Calculations on CrAgTe4 (P2/m) with DFT (r2SCAN) yield an average DOS within approximately ±0.4 eV of the Fermi level of 0.358 states/eV per atom and a maximum local spin moment of 3.101 Bohr magnetons.
With DFT (PBEsol), we obtain for Cr6C5 (C2/m, No. 12) an average DOS within approximately ±0.4 eV of the Fermi level of 0.991 states/eV per atom, a G_VRH of 139.1 GPa, a Young's modulus (Voigt–Reuss–Hill average) of 349.8 GPa, a Poisson's ratio (Hill) of 0.258, an aggregate compressional wave velocity VP of 8.236 km s⁻¹ and a transverse acoustic velocity vT in polycrystalline form of 4.705 km s⁻¹.
With HISS, we obtain for Zr3Co3Zn2Hg (Amm2, No. 38) (under biaxial strain of -3% in the (001) plane) an average DOS within approximately ±0.4 eV of the Fermi level of 0.331 states/eV per atom, a spin polarisation in the vicinity of the Fermi level of 14.55 % and a maximum local spin moment of 1.813 Bohr magnetons.
Calculations on Cr2VNb2N5 (P1, No. 1) with DFT (PBEsol) (remark: doubtful) yield an average DOS within approximately ±0.4 eV of the Fermi level of 0.524 states/eV per atom, a spin polarisation in the vicinity of the Fermi level of 3.55 % and a maximum local spin moment of 1.974 Bohr magnetons.